1. AlB2-type B2Mg (space group No. 191), Ni_Mg, sublattice concentration 1/8: r2SCAN N(E) within ~0.4 eV of E_F 0.218 states/eV per atom